Simulation summary

Crystal	Space group	Case	Theory	Remark	Result
Sn4AsSeS2	P2/m, monoclinic	neutral As on the Se site, 32-site supercell	PBEsol	-	density of states within about 0.4 eV of the Fermi level 0.418 states/eV per atom
Nb2SSe3	P-6m2, hexagonal	neutral N in an interstitial position, 36-site supercell	TM	-	density of states within about 0.4 eV of the Fermi level 0.605 states/eV per atom
In2AlTe4	I-42m, tetragonal	-	HSE06	doubtful: it relaxed to a cell whose proportions differ from the given one's by over 8%	density of states within about 0.4 eV of the Fermi level 0.300 states/eV per atom
Hf4SiN3	P6_3/mmc, hexagonal	-	r2SCAN+SOC	doubtful: the k-mesh, or the interpolation on it, may be too coarse	density of states within about 0.4 eV of the Fermi level 0.355 states/eV per atom
AuIn2	Fm-3m	Sr substituting for In, 1 in 16	SOGGA	-	density of states within about 0.4 eV of the Fermi level 0.335 states/eV per atom
TiBr2Cl	Ama2, orthorhombic	-	LDA	-	density of states within about 0.4 eV of the Fermi level 1.234 states/eV per atom; largest spin moment on one atom 0.000 μB
ScCu9Al2	C2/m, monoclinic	neutral O in an interstitial position, 36-site supercell	HSE06	-	density of states within about 0.4 eV of the Fermi level 0.314 states/eV per atom
SrAg4Ge2	P2/m, monoclinic	-	OFR2	-	density of states within about 0.4 eV of the Fermi level 0.332 states/eV per atom
Au3Cu	Pm-3m	-	HSE06	-	density of states within about 0.4 eV of the Fermi level 0.239 states/eV per atom
Ba9In4	P-1, triclinic	neutral In monovacancy, 26-site supercell	AM05	-	density of states within about 0.4 eV of the Fermi level 1.050 states/eV per atom
Hf2ZrNbN4	P-6m2	Ti substituting for Zr, 1 in 4	r2SCAN-L	-	density of states within about 0.4 eV of the Fermi level 0.362 states/eV per atom
Mg2PtAg2Pd	Pm, monoclinic	-	SCAN+rVV10	-	density of states within about 0.4 eV of the Fermi level 0.291 states/eV per atom
Ir3Pt	P4/mmm, tetragonal	neutral Pt monovacancy, 48-site supercell	rev-vdW-DF2	-	density of states within about 0.4 eV of the Fermi level 1.061 states/eV per atom
Hf2Si	I4/mcm, tetragonal	Pt incorporated on the Hf sublattice, substituted fraction x = 1/16	OFR2	-	density of states within about 0.4 eV of the Fermi level 0.553 states/eV per atom
Y2Rh3Au	R-3m	Cd substituting for Au, 1 in 4	r²SCAN	-	density of states within about 0.4 eV of the Fermi level 0.741 states/eV per atom
Be6NiZn	R-3m, rhombohedral	Fe incorporated on the Be sublattice (next to 10 Be, 1 Ni and 3 Zn), substituted fraction x = 1/24	PBEsol	-	density of states within about 0.4 eV of the Fermi level 0.266 states/eV per atom; spin polarisation near the Fermi level -1.83 %; net spin moment of the cell 1.87 μB; largest spin moment on one atom 1.409 μB